formula; symmetry; functional; result
NiNbTi2; P4/mmm; r2SCAN; "position of the reflectivity dip 470 nm; dip reflectivity R_dip 52 %"
FeWV2; P4/mmm; r2SCAN; "V 3d partial density of states at the Fermi level per eV per V atom 0.68; W 5d partial density of states at the Fermi level per eV per W atom 0.40; Fe 3d partial density of states at the Fermi level per eV per Fe atom 0.34"